Calculated properties

| compound | system | method | remark | result |
|---|---|---|---|---|
| CH3NH adsorbed on Al/Ru-terminated RuAl(110) | - | rev-vdW-DF2 | this method missed its lab check | E_f [CH₄(g)/NH₃(g)/H₂(g) reference] 0.26 eV |
| Al(CH3)2 adsorbed on Al/Sc-terminated Al3Sc(111) precovered with 10.3 Sc per nm² | 1.16 nm² cell | optB88-vdW//rev-vdW-DF2 | the same calculation in rev-vdW-DF2 missed its lab check on clean surfaces | formation energy E_f with respect to solid aluminum and gaseous CH₄ and H₂ -0.49 eV; weakening of adsorption relative to the clean surface (positive if weaker) -0.64 eV |
| O vacancy near the Al₂O₃/In-terminated InP(001) interface | 3.3 Å into the amorphous Al2O3 from interface 2, the lower cation-terminated (001) face of InP against Al2O3, at a site bonded to 3 Al, Fermi level at the VBM of InP, against O2 molecules | hybrid DFT (HSE06) | one site in one model; not checked against measurements | formation energy of the +1 charge state 5.52 eV; formation energy of the 0 charge state 6.48 eV |
| CH₂CH(CH₂)NC(CH₃)NC(CH₂)CH₂ surface species on a NiAl(100) slab with aluminum termination | - | rev-vdW-DF2 | this method missed its lab check | E_f [CH₄(g)/NH₃(g)/H₂(g) reference] 4.48 eV |
| P on Si's site near the interface of SiO2 on Si(001) (model 3) | 1.5 Å into the amorphous SiO2 from interface 2, at a site bonded to 4 O, Fermi level at the VBM of Si, against black P and Si | hybrid DFT (HSE06) | one site in one model; includes a wider rearrangement of the stack; not checked against measurements | formation energy of the 0 charge state 4.34 eV |
| SiH₂I/Si-terminated NiSi₂(111) with an Ni precoverage of 15.6 nm⁻² | slab cell with a surface area of 1.15 nm² | optB88-vdW//rev-vdW-DF2 | the same calculation in rev-vdW-DF2 missed its lab check on clean surfaces | E_f [SiH₄(g)/HI(g)/H₂(g) reference] -2.66 eV; weakening of adsorption relative to the clean surface (positive if weaker) -1.03 eV |
| cyclo[C(CH3)CH2CH2CH2CH2] adsorbed on Rh(100) | - | optB88-vdW//rev-vdW-DF2 | the same calculation in rev-vdW-DF2 missed its lab check | formation energy w.r.t. CH₄(g) + H₂(g) 3.70 eV |
| Si vacancy near the interface between SiO₂ and relaxed Si₀.₅Ge₀.₅(001) | z = 3.3 Å into Si₀.₅Ge₀.₅ from interface 2, NN: 2 Ge + 2 Si, EF = Si₀.₅Ge₀.₅ VBM, against Si | hybrid DFT (HSE06) | one site in one model; a nearby site is lower; a lower state of another sort isn't counted; not checked against measurements | formation energy of the -1 charge state 3.70 eV; formation energy of the -2 charge state 4.51 eV |
| SiH3SiHSiH3 adsorbed on Si-terminated tetragonal MoSi2(112) precovered with 5.6 I per nm² | 1.24 nm² cell | rev-vdW-DF2 | this method missed its lab check on clean surfaces; the surface itself rearranges; the layer rearranges into a higher form than its reference, and a lower one may exist; the search may have missed a lower arrangement of the layer | formation energy w.r.t. SiH₄(g) + H₂(g) -0.08 eV; weakening of adsorption relative to the clean surface (positive if weaker) 1.00 eV |
| interstitial O near the interface of amorphous Al2O3 on amorphous In3GaZn2O8 | 2.8 Å into the amorphous In3GaZn2O8 from interface 1, bonded to 1 In + 1 O + 1 Zn at charge +2, bonded to 1 Al + 2 In + 1 Zn at charge -2, Fermi level at the VBM of amorphous In3GaZn2O8, against O2 molecules | HISS | one site in one model; not checked against measurements | formation energy of the +1 charge state -1.27 eV |
| O adatom on the Mo(321) surface with an initial F areal density of 10.8 nm⁻² | slab cell with a surface area of 1.11 nm² | optB88-vdW//rev-vdW-DF2 | the same calculation in rev-vdW-DF2 missed its lab check on clean surfaces | formation energy w.r.t. H₂O(g) + H₂(g) -1.27 eV; weakening of adsorption relative to the clean surface (positive if weaker) 0.61 eV |
| interstitial H near the interface of Si3N4 on Si(111) | 4.1 Å into the Si from interface 2, bonded to 2 Si at charge +1, bonded to 1 Si at charge -1, Fermi level at the VBM of Si, against H2 molecules | DFT (r2SCAN) | one site in one model; its depth differs with its charge; not checked against measurements | formation energy of the -1 charge state 2.20 eV |
| CH3CNCH adsorbed on Co/Si-terminated CoSi2(110) | - | rev-vdW-DF2 | this method missed its lab check | E_f [CH₄(g)/NH₃(g)/H₂(g) reference] 3.21 eV |
| CCCHCCF on the Al/Cu-terminated (101) facet of the θ phase of CuAl₂ | - | rev-vdW-DF2 | this method missed its lab check | E_f [CH₄(g)/HF(g)/H₂(g) reference] 8.70 eV |
| V_O near the interfaces of a HfO₂/SiO₂ bilayer on Si(001) | 0.1 Å into the amorphous SiO2 from interface 3, the second interface of SiO2 with HfO2, at a site bonded to 3 Hf, Fermi level at the VBM of Si, against O2 molecules | DFT (r2SCAN) | one site in one model; not checked against measurements | formation energy of the +1 charge state 6.08 eV; formation energy of the 0 charge state 6.23 eV |
| interstitial H near the Al₂O₃/Al₀.₂₅Ga₀.₇₅N(0001) interface | 4.8 Å into amorphous Al₂O₃ from interface 1 (Ga face, (0001), of Al₀.₂₅Ga₀.₇₅N against Al₂O₃), bonded to 1 O at charge +1 and to 1 Al at charge -1, EF at the Al₀.₂₅Ga₀.₇₅N VBM, vs. H₂ molecules | DFT (r2SCAN) | one site in one model; not checked against measurements | formation energy of the +1 charge state -2.03 eV; formation energy of the -1 charge state 3.24 eV |
| hydrogen interstitial near the interface of nitrided SiO₂ on polar 4H-SiC surfaces | 0.3 Å into the amorphous SiO2 from interface 2, the C face, (000-1), of 4H-SiC against nitrided SiO2, bonded to 1 N at charge +1, bonded to 1 C at charge -1, Fermi level at the VBM of 4H-SiC, against H2 molecules | hybrid DFT (HSE06) | one site in one model; includes a wider rearrangement of the stack; its rebonding leaves an atom further out short of a bond; not checked against measurements | formation energy of the 0 charge state 0.15 eV; formation energy of the -1 charge state 1.64 eV |
| interstitially incorporated H close to where the HfO₂/SiO₂ stack meets a strained Si₀.₅Ge₀.₅(001) layer pseudomorphic to Si | 1.3 Å into the amorphous SiO2 from interface 1, the upper (001) face of Si0.5Ge0.5 against SiO2, bonded to 1 Si at charge +1, bonded to 1 Si at charge -1, Fermi level at the VBM of Si0.5Ge0.5, against H2 molecules | DFT (r2SCAN) | one site in one model; its rebonding leaves an atom further out short of a bond; not checked against measurements | formation energy of the 0 charge state 0.82 eV |
| As vacancy near the heterointerface of Al₀.₂₅Ga₀.₇₅As grown pseudomorphically on GaAs(001) | 2.1 Å into the Al0.25Ga0.75As from interface 1, at a site bonded to 1 Al + 3 Ga, Fermi level at the VBM of GaAs, against grey As | DFT (r2SCAN) | one site in one model; not checked against measurements | formation energy of the +3 charge state 4.08 eV; formation energy of the +2 charge state 3.86 eV; formation energy of the +1 charge state 3.41 eV; formation energy of the 0 charge state 3.82 eV |
| cyclo[CCCHCHCHCH] surface species on iridium (100) | - | rev-vdW-DF2 | this method missed its lab check | formation energy w.r.t. CH₄(g) + H₂(g) 4.90 eV |
| adsorbed SiHI₂ on the silicon-terminated (10-12) surface of TaSi₂ already bearing 7.9 CH₃O per square nanometer | slab cell with a surface area of 1.53 nm² | rev-vdW-DF2 | this method missed its lab check on clean surfaces; the surface itself rearranges; the layer rearranges into a lower form than its reference; the search may have missed a lower arrangement of the layer; may include a further rebuilding of the surface | E_f [HI(g)/SiH₄(g)/H₂(g) reference] -1.45 eV |
| F interstitial in 5:1:6 (In:Ga:Zn) amorphous In-Ga-Zn oxide | site where it relaxes to a fluoride ion in charge state -1, F coordinated to two Zn atoms at 1.95 and 1.97 Å, EF at the CBM, relative to ½F₂ | DFT (r2SCAN) | a learned potential made the glass; not checked against measurements; one site in one model; includes a lasting rearrangement of the glass | energy required to form the defect in charge state -1 -3.07 eV |
| interstitial H atom near the interface of an Al₂O₃ layer on Si(001) | 0.5 Å into the amorphous Al2O3 from interface 1, the upper (001) face of Si against Al2O3, bonded to 1 O at charge +1, bonded to 1 Al at charge -1, Fermi level at the VBM of Si, against H2 molecules | HISS | one site in one model; its rebonding leaves an atom further out short of a bond; not checked against measurements | formation energy of the 0 charge state 0.66 eV |
| self-trapped holes (a peroxide at charge +2) in amorphous InGaZnO4 of low density (5.53 g/cm³) | atoms within a few Å of an O site at the top of the valence band, original bond lengths to Ga of 1.95 Å and to Zn of 1.97, 2.04 and 2.08 Å, EF at EC, against the perfect film | HISS | a learned potential made the glass; not checked against measurements, and a related check on crystals missed; a single hole may be bound too weakly; one site in one model; includes a lasting rearrangement of the glass; a lower form of another sort isn't counted | energy required to form the defect in charge state +1 2.73 eV |